At the r2SCAN+rVV10 level, InMe3 adsorbed on bare amorphous Al2O3 (coverage 0.90 × 10¹⁴ cm⁻², molecular state) (remark: partly dissociated, with a bond stretched by over 18%; one small patch, and a learned potential made the glass; at best metastable, as a reacted form is lower in r2SCAN+rVV10) shows a Q_Bader(adsorbate), net of -0.03 e and an adsorption-induced vacuum level shift of -0.68 eV.
According to harmonic transition-state theory on optB88-vdW//rev-vdW-DF2, the reaction Ni(iPr-amd)2* → Ni(CH3CH(CH2)NC(CH3)NCH(CH3)CH3)(iPr-amd)* + H* on Ni/Si-terminated NiSi(010) (axes b < a < c) (iPr-amd: N,N'-diisopropylacetamidinate) (remark: the same calculation in rev-vdW-DF2 missed its lab check on barriers; the surface itself rearranges) has a log10 of the forward rate constant in s⁻¹ at 200 °C of 0.8, a log10 of the forward rate constant in s⁻¹ at 300 °C of 2.8, a log10 of the forward rate constant in s⁻¹ at 400 °C of 4.3, a log10 of the reverse reaction rate per site in s⁻¹ at unit coverages and 300 °C of -9.5 and a common logarithm of the reaction probability per molecule striking the surface from the gas at 300 °C of 0.0.
According to r2SCAN+rVV10, one F atom on free-standing graphene with a six-atom hole (one ring) whose 6 rim atoms each carry one F (at the transition state for passing through) (remark: changing places with one of the sheet's atoms may be far easier; changing places with one of the sheet's atoms is probably far easier) has a guest–midplane distance of 0.14 angstrom, an AIM atomic charge q(F) of -0.50 e, a PAW-sphere magnetic moment of F of 0.02 Bohr magnetons, a shortest guest–sheet F–C distance of 1.82 angstrom, a maximal single-atom displacement in the host sheet of 1.27 angstrom and a substrate deformation energy of 3.25 eV.
At the transition-state theory on r2SCAN+rVV10 with RPBE's prefactor level, one adsorbed Rh atom on an Ni(100) substrate (remark: this method missed its lab check on barriers; the prefactor is assumed, and may be tenfold off) shows a site-exchange rate per path with a top-layer atom, 25 °C of 8.8e-08 s⁻¹, a site-exchange rate per path with a top-layer atom, 100 °C of 0.00074 s⁻¹, a site-exchange rate per path with a top-layer atom, 250 °C of 22 s⁻¹ and a site-exchange rate per path with a top-layer atom, 400 °C of 6600 s⁻¹.
According to r2SCAN ΔSCF on r2SCAN+rVV10 geometries, a surface Hf atom (bonded to 5 O, and to O of the adsorbate; 1.1 Å below the adsorbate-free surface's top heavy atom; one of 2 alike) beside intact adsorbed RuO4 on pristine (001) facet of m-HfO₂ (surface concentration Γ = 0.95 nm⁻²) (remark: its lab check passed, but had no case like this; the surface is metastable, as it has a lower form; its calibration, in a metal, may not carry over; a bond of the surface opens; less sure for a transition metal in a compound) has a Hf 4f7/2 binding energy (referenced to the vacuum level of the adsorbate-free surface, calibrated to one measured line) of 22.09 eV.
According to B2GP-PLYP-D3(BJ)//ωB97X-D3(BJ), the gas-phase dissociative electron attachment e⁻ + SeH(hmds) → Se(hmds) + H⁻ (hmds: bis(trimethylsilyl)amido) (remark: not checked against measurements) has a thermodynamic threshold (T = 0 K) of 2.20 eV.
At the transition-state theory on r2SCAN+rVV10 level, the reaction Si-C + HCl → Si-Cl + H-C of one molecule with one Si-C bond in amorphous hydrogenated silicon carbide (a-SiC:H) containing 42 at.% hydrogen (Si₄₀C₄₄H₆₀ model) (scissile Si–C bond of 1.88 Å, picked for low TS energy, attacked Si bound to 3 C and 1 Si, leaving C bound to 2 H and 2 Si at angles of 111°, 111° and 112° to the bond) (remark: not checked against measurements; the glass is a bond-switching model; no tunnelling or back reaction) shows a common logarithm of the preexponential factor A in s⁻¹ (T = 25 °C, zero-point contribution included) of 12.8, a common logarithm of the rate constant in s⁻¹ at T = 400 °C, given a molecule neighboring the bond of 5.0, a log₁₀ k_eff (effective rate per bond in s⁻¹, equilibrium with 1 bar gas, 400 °C) of 0.4, a common logarithm of the preexponential factor A in s⁻¹ (T = 400 °C, zero-point contribution included) of 12.6, a common logarithm of the rate constant in s⁻¹ at T = 900 °C, given a molecule neighboring the bond of 8.1 and a log₁₀ k_eff (effective rate per bond in s⁻¹, equilibrium with 1 bar gas, 900 °C) of 2.8.
At the r2SCAN+rVV10 level, one adsorbed Cr atom on an Ir(100) substrate (remark: functionals disagree on its spin) shows a nearest-neighbour distance to Ir at the preferred adsorption site of 2.58 angstrom, a height above the topmost atom of the clean surface at the most stable adsorption site of 1.75 angstrom, a QTAIM (Bader) charge at the minimum-energy site of 0.89 e and an adatom local spin magnetic moment, magnitude, by Hirshfeld analysis at the energetically most favourable site of 3.65 Bohr magnetons.
At the HSE06 (partly with r2SCAN force constants) + T-matrix and Boltzmann transport level, an I atom occupying a C lattice site in zinc-blende SiC (charge +1, defect conc. 1E20 cm-3, w/o free-carrier scattering) (remark: the same calculation in r2SCAN missed its lab check on dopants that give free carriers; from a small supercell, whose images affect the defect strongly) shows an avg. phonon-defect scattering rate (ΔM only, f = 2 THz) of 1.5 ns⁻¹, an avg. phonon-defect scattering rate (ΔM only, f = 3 THz) of 13 ns⁻¹, an avg. phonon-defect scattering rate (ΔM only, f = 4 THz) of 110 ns⁻¹, an avg. phonon-defect scattering rate (ΔM only, f = 6 THz) of 270 ns⁻¹, an avg. phonon-defect scattering rate (ΔM only, f = 8 THz) of 80 ns⁻¹ and an avg. phonon-defect scattering rate (ΔM only, f = 12 THz) of 73 ns⁻¹.
According to binary-encounter-Bethe (BEB) theory on G0W0 levels//ωB97X-D3(BJ), gaseous BCl2(acac) (name: (acetylacetonato)dichloroborane) (remark: not checked against measurements) has a k_iz (Maxwellian, T_e = 2 eV) of 4.8e-16 m³/s, a k_iz (Maxwellian, T_e = 3 eV) of 4.2e-15 m³/s, a k_iz (Maxwellian, T_e = 5 eV) of 2.9e-14 m³/s and a k_iz (Maxwellian, T_e = 10 eV) of 1.6e-13 m³/s.
At the B2GP-PLYP-D3(BJ)//ωB97X-D3(BJ) level, the gas-phase dissociative ionization e⁻ + Co(vtms)(CO)(NO) → Co(vtms)(CO)⁺ + NO + 2 e⁻ (vtms: vinyltrimethylsilane) (remark: not checked against measurements) shows a thermodynamic threshold (T = 0 K) of 7.58 eV.
At the r2SCAN level, a Ga atom (bonded to 4 O; 2.70 Å from the defect) at an O vacancy with one H 3.9 Å away (charge -1; as H on metal; the missing O was bonded to 2 In and 1 Ga; the metals nearest to the vacant site are In at 1.6 Å, In at 2.0 Å, In at 2.9 Å, In at 3.5 Å and Ga at 3.5 Å) in low-density a-InGaZnO₄ (ρ = 5.24 g/cm³) (remark: such values missed their lab check; a learned potential made the glass; metals trap two of the electrons, and in HSE06 such forms are almost never as stable as charge +1) shows a nuclear quadrupole coupling constant C_Q of ⁷¹Ga of 8.9 MHz and an EFG asymmetry parameter η of 0.22.